{"compound": "zinc-blende gallium(III) arsenide", "system": "v_{As}-C_{As} pair, charge 0, atom: As with 4 Ga at 2.41 to 2.48 Å, 4.0 Å from the defect", "method": "PBEsol ΔSCF on r2SCAN geometries", "remark": "such values missed their lab check; one k-point can split like atoms by about 0.3 eV", "core-level As 3d binding-energy shift (relative to the perfect crystal) [eV]": 0.12}